Calculated properties

## intermetallic CaZrRhAl (space group F-43m)
mBJ results
remark: doubtful
electron effective mass: 0.26 m₀

## Ti3MoC2N2 (space group Cmmm)
MACE-MPA-0 (machine-learned potential) results
remark: without LO-TO splitting
highest phonon wavenumber at q = 0 (without LO–TO splitting): 697 1/cm

## gold indium sulfide AuInS2 (space group R-3m), +1% uniaxial strain along [0001]
PET-MAD-S 1.6+D3(BJ) (machine-learned potential) results
total energy per atom referenced to zero strain: 1.481 meV per atom
stress along the uniaxial loading direction (positive for tension): 2.046 GPa

## intermetallic HfZrMoIr (space group P4mm)
SCAN results
DOS near E_F (about ±0.2 eV): 0.836 states/eV per atom
⟨v_F⟩: 3.338 10⁵ m/s

## intermetallic VRu3 (space group Pm-3m)
MACE-MPA-0 (machine-learned potential) results
volume per atom: 14 Å3/atom

## La2AuAg3 (space group Pmm2), at 2 GPa
HSE06 results
theoretical bandgap energy: 0.0 eV

## WSTe (space group R3m), at 2 GPa
r²SCAN+rVV10 results
volume per atom: 21 Å3/atom

## nickel niobium oxide NiNb2O6 (space group C2/m)
LC-ωPBE results
net spin moment: 0.2 μB per atom

## In4GaP4As (space group I-4m2), at 0.5 GPa
LDA results
theoretical bandgap energy: 0.3 eV

## W2Mo2Si5Ge3 (space group I4mm)
PBEsol results
bulk modulus K: 210 GPa

## CuAgHgSnSe2Te2 (space group C2), +1.6% biaxial strain in the (010) plane, other dimensions held
PBEsol results
remark: without LO-TO splitting
highest phonon wavenumber at q = 0 (without LO–TO splitting): 191 1/cm

## NaH3N3C3O3Cl (space group R3m), -2.25% biaxial strain in the (0001) plane
r²SCAN+D4 results
remark: without LO-TO splitting
highest phonon wavenumber at q = 0 (without LO–TO splitting): 3274 1/cm

## indium gallium zinc oxide InGaZnO4 (space group R3m), +1% biaxial strain in the (10-10) plane
PBEsol results
volume per atom: 12 Å3/atom

## BaCa3Te4 (space group P4/mmm)
r2SCAN results
electron effective mass: 0.38 m₀

## molybdenum silicide Mo2Si (space group P4/nmm), on the lattice of Ti2Si
PBEsol results
DOS near E_F (about ±0.2 eV): 0.734 states/eV per atom
orientationally averaged unscreened plasma frequency: 4.143 eV
ω_p (basal plane): 4.797 eV
ħω_p,c: 2.337 eV
⟨ρλ⟩ (orientational average): 11.44 10⁻¹⁶ Ω m²
(ρλ)_ab: 8.834 10⁻¹⁶ Ω m²

## cobalt telluride CoTe5 (space group P2/m), at 1 GPa
BEEF-vdW results
remark: without LO-TO splitting
highest phonon wavenumber at q = 0 (without LO–TO splitting): 206 1/cm